Computed values

1. amorphous Ga-Zn-O with Ga:Zn = 2:1, random atom, defect-free: HSE06 ΔSCF on r2SCAN geometries (remark: not checked against measurements; a learned potential made the glass) O 1s binding energy minus its mean over O atoms in the defect-free film, highest of 64 sites 0.77 eV, 1σ spread of the O 1s core-level binding-energy shift over 64 sites 0.47 eV, relative O 1s binding energy (O mean in the defect-free film set to zero), mean across the 30 sites with 2 Ga + 1 Zn coordination 0.01 eV, relative O 1s binding energy (O mean in the defect-free film set to zero), mean across the 4 sites with 2 Ga + 2 Zn coordination 0.08 eV, avg. ΔBE(O 1s) (18 sites bonded to 3 Ga, vs. mean O BE of the defect-free film) 0.45 eV, relative O 1s binding energy (O mean in the defect-free film set to zero), mean across the 7 sites with 1 Ga + 2 Zn coordination -0.71 eV
2. amorphous HfO2 on amorphous InGa3Zn2O8, O atom (bonded to 1 H at 0.96 Å, 1 Ga at 1.85 Å and 1 In at 2.34 Å; bonded to the added H; 3.4 Å into the amorphous InGa3Zn2O8 from the interface) at C on O's site with added H (charge +7; 2.9 Å into the amorphous InGa3Zn2O8 from the interface) in a stack: PBEsol ΔSCF on HSE06 geometries (remark: atoms' shifts narrowly missed their lab check; one small model of the interface; includes a wider rearrangement of the stack; an unsure alignment; atoms move off their sites) O 1s core-level shift with respect to the mean binding energy in the interior of a-InGa3Zn2O8 without the defect 2.44 eV, initial-state O 1s CLS vs. the mean line of the defect-free a-InGa3Zn2O8 interior 1.69 eV, O 1s final-state shift, referenced to the mean peak position in the interior of the pristine amorphous InGa3Zn2O8 0.75 eV
3. hydroxyl-covered hexagonal La2O3(0001) bearing 10.0 OH groups per square nanometer, O atom (in C2H3O2; bonded to C, and to La of the surface; accepting an H bond from O; one of 2 alike) of reacted acetic acid (split into C2H3O2 (on La) and H (on O)), coverage 0.83 per nm²: PBEsol ΔSCF on r2SCAN+rVV10 geometries (remark: not checked against measurements; one of several forms of this termination; the surface is metastable, as it has a lower form; other products may be lower; a little less sure, as it converged slowly) O 1s XPS chemical shift referenced to the O atom bonded to C in the free AcOH molecule -2.83 eV
4. amorphous In-Ga-Zn oxide (In:Ga:Zn = 1:1:2), O atom (neighbours Zn at 1.88 Å (which has 4 O), Zn at 1.88 Å (4 O), Zn at 1.94 Å (4 O); 3.63 Å from the defect) at an O vacancy with one H 4.8 Å away (charge -1; as H on metal; the missing O was bonded to 1 In and 2 Zn; the metals nearest to the vacant site are In at 1.4 Å, Zn at 2.0 Å, Zn at 2.5 Å, Zn at 3.1 Å and Zn at 3.3 Å): r2SCAN ΔSCF (remark: not checked against measurements; a learned potential made the glass; metals trap two of the electrons, and in HSE06 such forms are almost never as stable as charge +1; without the cell's charged background, about 0.2 eV higher per unit of positive charge) XPS chemical shift ΔEb of the O 1s level relative to its mean in the defect-free film -1.07 eV